HSE06 run on Ag3La2GaO6 (space group C2/m) finished: average distance from Ga to its 6 nearest neighbors = 2.041 angstrom, average distance from La to its 6 nearest neighbors = 2.424 angstrom
HSE06 run on PbInGaO4 (space group Imma) finished: average distance from Ga to its 6 nearest neighbors = 2.029 angstrom
r2SCAN run on Ag₂Ga₂GeO₆ (space group C2/m) finished: average distance from Ga to its 6 nearest neighbors = 1.997 angstrom
HSE06 run on Ga₅ScN₆ (space group C2/m) finished: average distance from Ga to its 6 nearest neighbors = 2.123 angstrom